First-principles data

Q: What does r²SCAN give for a Si dangling bond (backed by three Si, a centre of the Pb family) with added S near the interface of SiO2 on (001) silicon (model 3) (d_int = 0.9 Å (in Si, from interface #1)) (remark: one site in one model; the site was built around H, so may be tight; a lower structure may be missing; the passivant also bonds to other atoms; its rebonding leaves an atom further out short of a bond; not checked against measurements)?
A: The binding energy (positive if bound) relative to a free S atom (charge +1 before and after) is 4.43 eV, the binding energy (positive if bound) relative to a free S atom (charge 0 before and after) is 4.25 eV, the binding energy (positive if bound) relative to a free S atom (charge -1 before and after) is 3.95 eV, the binding energy (positive if bound) relative to a free S atom (Fermi level at the VBM of Si) is 4.28 eV, the binding energy (positive if bound) relative to a free S atom (Fermi level at mid-gap of Si) is 4.25 eV and the binding energy (positive if bound) relative to a free S atom (Fermi level at the CBM of Si) is 4.08 eV.

Task: estimate the HSE result for an O vacancy with added S near the interface of amorphous Al2O3 on β-Ga2O3(-201) (1.1 Å into the β-Ga2O3 from interface 1) (remark: one site in one model; not checked against measurements).
Answer: binding energy (positive if bound) relative to a free S atom (charge +2 before and after) 1.38 eV, binding energy (positive if bound) relative to a free S atom (charge +1 before and after) 2.22 eV, binding energy (positive if bound) relative to a free S atom (charge 0 before and after) 2.54 eV, binding energy (positive if bound) relative to a free S atom (Fermi level at the VBM of β-Ga2O3) 1.38 eV, binding energy (positive if bound) relative to a free S atom (Fermi level at mid-gap of β-Ga2O3) 1.98 eV and binding energy (positive if bound) relative to a free S atom (Fermi level at the CBM of β-Ga2O3) 2.54 eV

Task: estimate the HSE result for a Si dangling bond (backed by three O) with added S near the interface of SiO2 on Si0.75Ge0.25(001) strained to Si (3.6 Å into the amorphous SiO2 from interface 2) (remark: one site in one model; the site was built around H, so may be tight; a lower structure may be missing; not checked against measurements).
Answer: binding energy (positive if bound) relative to a free S atom (charge 0 before and after) 3.75 eV, binding energy (positive if bound) relative to a free S atom (charge -1 before and after) 5.33 eV, binding energy (positive if bound) relative to a free S atom (Fermi level at the VBM of Si0.75Ge0.25) 3.75 eV, binding energy (positive if bound) relative to a free S atom (Fermi level at mid-gap of Si0.75Ge0.25) 4.19 eV and binding energy (positive if bound) relative to a free S atom (Fermi level at the CBM of Si0.75Ge0.25) 4.64 eV

Task: estimate the HISS result for the Si dangling bond backed by N_2O, with added S, in the interface region of Si4O5N2 on a Si(001) substrate (z = 1.9 Å into amorphous Si4O5N2, with z = 0 at interface 1) (remark: one site in one model; the site was built around H, so may be tight; a lower structure may be missing; not checked against measurements).
Answer: binding energy (positive if bound) relative to a free S atom (charge 0 before and after) 3.40 eV, binding energy (positive if bound) relative to a free S atom (charge -1 before and after) 4.66 eV, binding energy (positive if bound) relative to a free S atom (Fermi level at the VBM of Si) 2.11 eV, binding energy (positive if bound) relative to a free S atom (Fermi level at mid-gap of Si) 2.82 eV and binding energy (positive if bound) relative to a free S atom (Fermi level at the CBM of Si) 4.09 eV